Computed values

Task: estimate the Stillinger-Weber (force field) result for ordered Hg<sub>0.25</sub>Cd<sub>0.75</sub>S<sub>0.5</sub>Se<sub>0.5</sub> (P3m1) (+3% equibiaxial strain in (0001)).
Answer: total energy per atom referenced to zero strain 16.93 meV per atom and ⟨σ<sub>∥</sub>⟩ (tension positive) 3.318 GPa

Task: estimate the MACE-MPA-0 (machine-learned potential) result for RhIrO<sub>4</sub> (Cmmm) (+0.8% axial strain in the [001] direction).
Answer: total energy per atom referenced to zero strain 0.755 meV per atom and stress along the uniaxial loading direction (positive for tension) 2.756 GPa